According to GGA-PBEsol, Sc₂TiNbGe₂ in P4̄m2 has a volume of 18 Å³ per atom.
At the GGA-PBEsol level, SrSbAsO₆ in P3̄1c shows a volume of 14 Å³ per atom.
At the GGA-PBEsol level, C₄Si in R3m (uniaxial strain ε = +2.4% along [0001]) shows a volume of 8 Å³ per atom.
At the GGA-PBEsol level, Ta₂VWN₄ in P3m1 (-2.4% equibiaxial strain in (0001)) shows a volume of 10 Å³ per atom.